Computed values

formula & theory & remark & adsorption energy from the free atom (negative if bound) [eV] \\
\hline
a single W adatom on Cu(100) with Ge in a quarter of its top layer & r2SCAN+rVV10 & this method missed its lab check on metal adatoms; the adatom is metastable, as it's lower once it enters or rearranges the surface; functionals disagree on its spin; the added element's arrangement is assumed & -3.336 \\
Pb adatom (single, isolated) on monolayer h-BN & HSE06+D3(BJ)//r2SCAN+rVV10 & the same calculation in r2SCAN+rVV10 missed its lab check on metal adatoms & -0.566 \\